Formula; System; Functional; Remark; Atoms-in-molecules (AIM) charge on Cl in the ground state [e]; q_Bader(Cl) with the core hole (hole charge included) [e]; Number of electrons gained by the adsorbate on core-hole formation from Bader analysis, which overestimates the charge transfer; Initial-state Cl 2p3/2 CLS range over like atoms (max − min) [eV]
OH-terminated α-Al2O3(0001) with terminal and bridging OH densities of 5.1 and 5.1 nm⁻², respectively; "Cl atom (in BCl2; bonded to B; one of 2 alike) of reacted BCl3 (split into BCl2 (on O) and Cl (on Al)), areal coverage of 0.73 per square nanometer"; r2SCAN on r2SCAN+rVV10 geometries; other products may be lower; -0.72; 0.06; 0.14; 0.07